Computed values

When an atomically thin sheet of SiS [Cmc2_1, #36] (number of layers: 1) is calculated with DFT-LDA, the E_vac − E_VBM is 5.11 eV.

We ran TASK on the F_i^{0} defect in NaHgBiF6 [P3, #143] (supercell size: 27 atoms) and found that its total magnetic moment per cell is 1 Bohr magnetons and its largest single-site spin moment (m_max) is 0.624 Bohr magnetons.